Computed values

methylated silica glass (SiCOH) with three Si atoms for every two methyl groups (simulation cell Si27C18O45H54), reaction Si-O + CH3OH → Si-OCH3 + H-O of one molecule with one Si-O bond, at the TS for cleavage of one typical Si–O bond (length 1.62 Å, Si–O–Si angle 139°, Si center bound to 4 O, departing O to 2 Si) by r2SCAN+rVV10 (remark: the glass is a bond-switching model) → Bader charge of the attacked Si 3.26 e, Bader charge of the leaving O -1.54 e, Bader charge of the molecule's O -1.32 e, Bader charge of the transferred H 0.64 e
hydrogenated amorphous SiCN with 39 atomic percent hydrogen (simulated as Si36N22C28H54), reaction Si-C + H2O → Si-OH + H-C of one molecule with one Si-C bond, at one 1.91 Å bond picked for a low transition state, with the attacked Si bonded to 1 N and 3 C, and the leaving C to 4 Si at angles of 99°, 102° and 108° to the bond, with the molecule beside it, before it reacts by r2SCAN+rVV10 (remark: the glass is a bond-switching model) → Bader charge of the attacked Si 2.84 e, Bader charge of the leaving C -2.75 e, Bader charge of the molecule's O -1.24 e, Bader charge of the transferred H 0.61 e
hydrogenated amorphous silicon-carbon alloy (a-SiC:H) with 42 at.% H (model composition Si40C44H60), reaction Si-Si + H2O → Si-OH + H-Si of one molecule with one Si-Si bond, at one 2.4 Å bond picked for a low transition state, with the attacked Si bonded to 3 C and 1 Si, and the leaving Si to 3 C and 1 Si at angles of 96°, 101° and 118° to the bond, before the molecule comes by r2SCAN+rVV10 (remark: the glass is a bond-switching model) → Bader charge of the attacked Si 2.12 e, Bader charge of the leaving Si 2.00 e